Calculated properties

We ran r²SCAN on TaNi3Pd2 in Cmmm and found that its net moment is 0.0 μB/atom.

We ran r²SCAN+U on CuFe5(PO4)6 in R3 and found that its net moment is 0.1 μB/atom.

We ran r²SCAN+U on ScW4O12 in C2/m and found that its net moment is 0.0 μB/atom.

When La$_3$Zn$_2$Si$_2$ in Immm, #71 is calculated with r²SCAN, the net moment is 0.0 μB/atom.

We ran r²SCAN+rVV10 on Li$_2$YPuTe$_4$ in P2/m, #10 and found that its net moment is 0.0 μB/atom.

When Ca3Ce2PaN6 in C2/m is calculated with r²SCAN, the net moment is 0.1 μB/atom.

When YScSbSe in R3m is calculated with r²SCAN+rVV10, the net moment is 0.2 μB/atom.

We ran r²SCAN+U on TlRa2LaCu2O7 in Pmm2 and found that its net moment is 0.0 μB/atom.

When La$_2$MgZn$_2$ in Cmmm, #65 is calculated with r²SCAN, the net moment is 0.2 μB/atom.

We ran r²SCAN on CsOsTaO$_6$ in Imma, #74 and found that its net moment is 0.2 μB/atom.

We ran r²SCAN+U on Zn$_2$CrTa$_2$O$_8$ in P$\bar{1}$, #2 and found that its net moment is 0.0 μB/atom.

When Mn$_2$TiV$_3$(PO$_4$)$_6$ in P1, #1 is calculated with r²SCAN+U, the net moment is 0.0 μB/atom.

We ran r²SCAN on Eu$_3$Pd$_4$As$_4$ in Pmmm, #47 and found that its net moment is 0.0 μB/atom.

When Cr$_2$RhN in R3m, #160 is calculated with r²SCAN, the net moment is 0.0 μB/atom.

When Fe$_2$Ir$_3$ in R$\bar{3}$m, #166 is calculated with r²SCAN, the net moment is 0.0 μB/atom.

We ran r²SCAN on Ni$_3$Rh$_3$Pt in R$\bar{3}$, #148 and found that its net moment is 0.7 μB/atom.

We ran r²SCAN on Mn$_5$Si in Cmmm, #65 and found that its net moment is 0.3 μB/atom.

When Y$_2$MgNi$_4$Ga$_3$ in P$\bar{4}$m2, #115 is calculated with r²SCAN, the net moment is 0.0 μB/atom.

We ran r²SCAN on Hf$_2$VPt$_9$ in P4/mmm, #123 and found that its net moment is 0.1 μB/atom.

When MgNi$_4$Cu in F$\bar{4}$3m, #216 is calculated with r²SCAN, the net moment is 0.3 μB/atom.

When LaMg$_3$Pd$_2$ in P6/mmm, #191 is calculated with r²SCAN, the net moment is 0.1 μB/atom.

We ran r²SCAN+rVV10 on Pu2Cl3F in C2/m and found that its net moment is 2.0 μB/atom.

We ran r²SCAN on TaNi$_{12}$In$_3$ in P4/mmm, #123 and found that its net moment is 0.1 μB/atom.

When CrRhPt in I4mm is calculated with r²SCAN, the net moment is 0.0 μB/atom.